- intermetallic SnBi3 in R-3m, 119Sn Mössbauer spectroscopy: r2SCAN+rVV10 isomer shift against CaSnO3 or SnO2 (Sn) 2.65 mm/s, quadrupole splitting (Sn) -0.20 mm/s, field gradient Vzz (Sn) 2.36 ×10²¹ V/m², field gradient's asymmetry (Sn) 0.00
- intermetallic MnRhPdSn in I-4m2, 119Sn Mössbauer spectroscopy: r2SCAN meta-GGA isomer shift against CaSnO3 or SnO2 (Sn) 1.33 mm/s, quadrupole splitting (Sn) -0.10 mm/s, field gradient Vzz (Sn) 1.23 ×10²¹ V/m², field gradient's asymmetry (Sn) 0.00
- GeI6SnTl2 in P4mm, 119Sn Mössbauer spectroscopy: r2SCAN+rVV10 isomer shift against CaSnO3 or SnO2 (Sn) 3.74 mm/s, quadrupole splitting (Sn) 0.28 mm/s, field gradient Vzz (Sn) -3.34 ×10²¹ V/m², field gradient's asymmetry (Sn) 0.00
- intermetallic HoPdSn in P-62m, 119Sn Mössbauer spectroscopy: r2SCAN meta-GGA isomer shift against CaSnO3 or SnO2 (Sn) 1.68 mm/s, quadrupole splitting (Sn) -0.80 mm/s, field gradient Vzz (Sn) 9.18 ×10²¹ V/m², field gradient's asymmetry (Sn) 0.58
- intermetallic Mg2NiSn2 in I4_1/amd, 119Sn Mössbauer spectroscopy: r2SCAN meta-GGA isomer shift against CaSnO3 or SnO2 (Sn) 2.13 mm/s, quadrupole splitting (Sn) 1.49 mm/s, field gradient Vzz (Sn) -17.9 ×10²¹ V/m², field gradient's asymmetry (Sn) 0.13
- CNa2O7SiSn in P2_1/m, 119Sn Mössbauer spectroscopy: r2SCAN meta-GGA isomer shift against CaSnO3 or SnO2 (Sn) 0.06 mm/s, quadrupole splitting (Sn) 0.53 mm/s, field gradient Vzz (Sn) -6.32 ×10²¹ V/m², field gradient's asymmetry (Sn) 0.21
- Hf4GaSnC2 (hafnium gallium tin carbide) in P-6m2, 119Sn Mössbauer spectroscopy: r2SCAN meta-GGA isomer shift against CaSnO3 or SnO2 (Sn) 2.01 mm/s, quadrupole splitting (Sn) 2.44 mm/s, field gradient Vzz (Sn) -29.4 ×10²¹ V/m², field gradient's asymmetry (Sn) 0.00
- AsLa4Se2Sn in P2/m, 119Sn Mössbauer spectroscopy: r2SCAN+rVV10 isomer shift against CaSnO3 or SnO2 (Sn) 2.01 mm/s, quadrupole splitting (Sn) 0.08 mm/s, field gradient Vzz (Sn) -0.91 ×10²¹ V/m², field gradient's asymmetry (Sn) 0.76
- As2Se4Sn in Cmcm, 119Sn Mössbauer spectroscopy: r2SCAN meta-GGA isomer shift against CaSnO3 or SnO2 (Sn) 3.45 mm/s, quadrupole splitting (Sn) -2.10 mm/s, field gradient Vzz (Sn) 24.6 ×10²¹ V/m², field gradient's asymmetry (Sn) 0.45
- intermetallic InGa7Sn2 in Cmmm, 119Sn Mössbauer spectroscopy: r2SCAN meta-GGA isomer shift against CaSnO3 or SnO2 (Sn) 2.75 mm/s, quadrupole splitting (Sn) -0.23 mm/s, field gradient Vzz (Sn) 2.57 ×10²¹ V/m², field gradient's asymmetry (Sn) 0.63
- Ag2MgSnSe4 (silver magnesium tin selenide) in I-4, 119Sn Mössbauer spectroscopy: r2SCAN+rVV10 isomer shift against CaSnO3 or SnO2 (Sn) 1.65 mm/s, quadrupole splitting (Sn) 0.04 mm/s, field gradient Vzz (Sn) -0.46 ×10²¹ V/m², field gradient's asymmetry (Sn) 0.00
- Ca2InSnN (calcium indium tin nitride) in P4/mmm, 119Sn Mössbauer spectroscopy: r2SCAN meta-GGA isomer shift against CaSnO3 or SnO2 (Sn) 2.03 mm/s, quadrupole splitting (Sn) 1.71 mm/s, field gradient Vzz (Sn) -20.6 ×10²¹ V/m², field gradient's asymmetry (Sn) 0.00
- Pb5SnBr12 (lead tin bromide) in C2/m, 119Sn Mössbauer spectroscopy: r2SCAN+rVV10 isomer shift against CaSnO3 or SnO2 (Sn) 4.27 mm/s, quadrupole splitting (Sn) -0.19 mm/s, field gradient Vzz (Sn) 2.28 ×10²¹ V/m², field gradient's asymmetry (Sn) 0.00
- Sr2Al7Sn in P-4m2, 119Sn Mössbauer spectrum: r2SCAN meta-GGA isomer shift against CaSnO3 or SnO2 (Sn) 2.08 mm/s, quadrupole splitting (Sn) 0.99 mm/s, field gradient Vzz (Sn) -12.0 ×10²¹ V/m², field gradient's asymmetry (Sn) 0.00
- La5SnSi2 (lanthanum tin silicide) in I4/mcm, 119Sn Mössbauer spectroscopy: r2SCAN meta-GGA isomer shift against CaSnO3 or SnO2 (Sn) 1.82 mm/s, quadrupole splitting (Sn) -0.22 mm/s, field gradient Vzz (Sn) 2.60 ×10²¹ V/m², field gradient's asymmetry (Sn) 0.00
- intermetallic Zr4ZnSn in P4/mcc, 119Sn Mössbauer spectroscopy: r2SCAN meta-GGA isomer shift against CaSnO3 or SnO2 (Sn) 1.74 mm/s, quadrupole splitting (Sn) -1.56 mm/s, field gradient Vzz (Sn) 18.8 ×10²¹ V/m², field gradient's asymmetry (Sn) 0.00